Computed values

* PtPd3Ni4 (I4/mmm), +3% biaxial strain in the (001) plane: PBEsol+DMFT long-time d-shell moment in the paramagnet (maximum over sites) 0.529 μB, largest instantaneous d-electron local moment 1.064 μB, ratio of the quasiparticle effective mass to the band mass 2.162
* Fe5Ge (P-3m1): PBEsol+DMFT long-time d-shell moment in the paramagnet (maximum over sites) 2.264 μB, largest instantaneous d-electron local moment 2.566 μB